Simulation summary

| Formula | Functional | Elastic constant (C11) [GPa] | Elastic constant (C12) [GPa] | Elastic constant (C44) [GPa] |
|---|---|---|---|---|
| spinel CuRh₂S₄ | r2SCAN | 180 | 90.4 | 31.5 |